Calculated properties

When strontiofluorite (SrF₂) (+1.5% shear strain between [001] and [110]) is calculated with PET-MAD-S 1.6 (machine-learned potential), the E_strain is 0.384 meV/atom and the shear stress τ is 0.517 GPa.
When MgCO₃ [P321, No. 150] (-1% uniaxial strain along [0001]) is calculated with DFT (PBEsol), the E_strain is 0.536 meV/atom and the uniaxial stress (+ tensile, − compressive) is -1.434 GPa.
When In₄GeS₃ [I4/mmm, No. 139] (-1% uniaxial strain along [100]) is calculated with PET-OMat-S (machine-learned potential), the E_strain is 0.634 meV/atom and the uniaxial stress (+ tensile, − compressive) is -0.908 GPa.
When AgAlSe₂ [P-4m2, No. 115] (+2.4% biaxial strain in the (001) plane, other dimensions held) is calculated with PBEsol+D3(BJ), the E_strain is 10.50 meV/atom and the half-trace of the in-plane stress tensor (compression negative) is 3.001 GPa.
We ran PET-OMat-S (machine-learned potential) on CuS [P6₃mc, No. 186] (+2.4% biaxial strain in the (0001) plane) and found that its E_strain is 6.975 meV/atom and its half-trace of the in-plane stress tensor (compression negative) is 2.675 GPa.
We ran r2SCAN meta-GGA on Ca₃SeC₃ [P-6m2, No. 187] (-1% biaxial strain in the (0001) plane) and found that its E_strain is 2.231 meV/atom and its half-trace of the in-plane stress tensor (compression negative) is -1.802 GPa.
We ran DFT (PBEsol) on Na₂TaBiO₆ [R3, No. 146] (+1.6% biaxial strain in the (0001) plane) and found that its E_strain is 4.592 meV/atom and its half-trace of the in-plane stress tensor (compression negative) is 3.719 GPa.
When Ruddlesden–Popper Sr₃Ti₂O₇ (+1.6% biaxial strain in the (001) plane) is calculated with DFT-LDA, the E_strain is 6.110 meV/atom and the half-trace of the in-plane stress tensor (compression negative) is 5.030 GPa.
When CdHgS₂ [C2, No. 5] (+2.4% biaxial strain in the (010) plane) is calculated with DFT (PBEsol), the E_strain is 6.017 meV/atom and the half-trace of the in-plane stress tensor (compression negative) is 1.787 GPa.
We ran PET-OMat-S (machine-learned potential) on InAl₂P₃ [I-4m2, No. 119] (+1% uniaxial strain along [001]) and found that its E_strain is 0.497 meV/atom and its uniaxial stress (+ tensile, − compressive) is 0.733 GPa.
When Cu₂SiO₄ [I-42d, No. 122] (+1.6% biaxial strain in the (001) plane) is calculated with PET-OMat-S (machine-learned potential), the E_strain is 2.850 meV/atom and the half-trace of the in-plane stress tensor (compression negative) is 2.595 GPa.
We ran MS-PBEl on KTlSeS [Ima2, No. 46] (+1.5% uniaxial strain along [010]) and found that its E_strain is 0.433 meV/atom and its uniaxial stress (+ tensile, − compressive) is 0.351 GPa.
We ran EAM (force field) on bcc Mo (-0.8% biaxial strain in the (111) plane) and found that its E_strain is 2.710 meV/atom and its half-trace of the in-plane stress tensor (compression negative) is -3.483 GPa.
When BaSiF₆ [Fm-3m, No. 225] (+4.5% biaxial strain in the (001) plane, other dimensions held) is calculated with PET-MAD-S 1.6 (machine-learned potential), the E_strain is 26.76 meV/atom and the half-trace of the in-plane stress tensor (compression negative) is 4.031 GPa.
We ran CHGNet 0.3.0 (machine-learned potential) on GaAlN2 [R3m] (+3.6% biaxial strain in the (0001) plane, other dimensions held) and found that its E_strain is 34.76 meV/atom and its half-trace of the in-plane stress tensor (compression negative) is 13.03 GPa.
We ran PET-OMAD-S (machine-learned potential) on BaPtInSn₂ [Imm2, No. 44] (+1.6% biaxial strain in the (001) plane, other dimensions held) and found that its E_strain is 5.283 meV/atom and its half-trace of the in-plane stress tensor (compression negative) is 1.971 GPa.